Compound & Space group & Case & Functional & Remark & Result \\
\hline
WAl$_2$OF$_5$ & I4mm, #107 & at the lattice parameters of WTl$_2$OF$_5$ & SOGGA11 & doubtful: the average over energy may be far from the value at the Fermi level itself, and can even change the other way & D(E) averaged from about 0.2 eV below to about 0.2 eV above E$_F$ 0.612 states/eV per atom \\
hcp Nb & P63/mmc & - & DFT-PBEsol & - & D(E) averaged from about 0.2 eV below to about 0.2 eV above E$_F$ 1.335 states/eV per atom; average Fermi velocity 5.072 10⁵ m/s \\
VNbCo$_6$ & P$\bar{6}$m2, #187 & - & HISS & - & D(E) averaged from about 0.2 eV below to about 0.2 eV above E$_F$ 0.355 states/eV per atom \\
TiNiSi$_2$ & Cmcm, #63 & - & DFT-PBEsol & - & D(E) averaged from about 0.2 eV below to about 0.2 eV above E$_F$ 0.297 states/eV per atom; arithmetic mean of the Voigt and Reuss shear moduli 76.62 GPa; isotropic Young's modulus in the Voigt–Reuss–Hill (VRH) scheme 198.1 GPa; Poisson's ratio (Voigt–Reuss–Hill average) 0.293; longitudinal wave velocity of the polycrystalline aggregate 7.199 km s⁻¹; transverse acoustic velocity v$_T$ in polycrystalline form 3.896 km s⁻¹ \\
BaLa2Hg4 & Immm & on the lattice of BaSr2Hg4 & AM05 & - & D(E) averaged from about 0.2 eV below to about 0.2 eV above E$_F$ 1.129 states/eV per atom \\
ordered In$_{0.6}$Al$_{0.4}$P & C2/m, #12 & ε$_{biax}$ = -1.2% in the (001) plane & DFT-PBEsol & - & D(E) averaged from about 0.2 eV below to about 0.2 eV above E$_F$ 0.412 states/eV per atom; strain energy 2.642 meV per atom; avg. in-plane stress (+ = tension) -1.961 GPa \\
PtBiSe & Pmn2$_1$, #31 & +1.5% shear, axes [001] and [100] & BEEF-vdW & - & D(E) averaged from about 0.2 eV below to about 0.2 eV above E$_F$ 0.553 states/eV per atom; strain energy 0.362 meV per atom; shearing stress 0.299 GPa \\
Zr$_3$Ru$_2$Pt & P4/mmm, #123 & ε$_{biax}$ = +2% in the (001) plane & DFT-r2SCAN & - & D(E) averaged from about 0.2 eV below to about 0.2 eV above E$_F$ 0.742 states/eV per atom; strain energy 8.187 meV per atom; avg. in-plane stress (+ = tension) 3.373 GPa \\
NiGe & I4/mmm, #139 & - & DFT-PBEsol & - & D(E) averaged from about 0.2 eV below to about 0.2 eV above E$_F$ 0.474 states/eV per atom; average Fermi velocity 5.616 10⁵ m/s; relative energy vs. the P213 polymorph 5.81 meV per atom \\
PbGeSi & P$\bar{3}$m1, #164 & - & WC & doubtful & D(E) averaged from about 0.2 eV below to about 0.2 eV above E$_F$ 0.509 states/eV per atom \\
Ta$_2$Nb$_2$TiN$_5$ & P$\bar{6}$m2, #187 & - & LAK & - & D(E) averaged from about 0.2 eV below to about 0.2 eV above E$_F$ 0.295 states/eV per atom \\
InBi & P4/nmm, #129 & - & r²SCAN+D3(BJ) & doubtful: the k-mesh, or the interpolation on it, may be too coarse & D(E) averaged from about 0.2 eV below to about 0.2 eV above E$_F$ 0.233 states/eV per atom; average Fermi velocity 6.120 10⁵ m/s \\